Compound; Space group; Method; Calculated band gap E_g [eV]
C7H5P; Pc, #7; DFT (LDA); 2.99
ordered Hg0.5Mg0.5S; R3m, #160; AM05; 0.93